DFT results

[r2SCAN] InGaZnO4 in the amorphous phase, O atom (bonded to 1 In, 1 Ga and 1 Zn; 3.96 Å from the defect) at interstitial H (charge +1; as a hydroxyl; nearest metals Zn at 2.3 Å, Zn at 2.6 Å, Zn at 2.6 Å, Zn at 2.7 Å and Ga at 2.8 Å) (remark: not checked against measurements; a learned potential made the glass; without the cell's charged background, about 0.2 eV higher per unit of positive charge; with the core hole its sign may differ): O 1s BE shift (initial state only) vs. mean O BE of the defect-free film = -0.64 eV, defect-induced initial-state shift in the O 1s binding energy of the same atom = 0.09 eV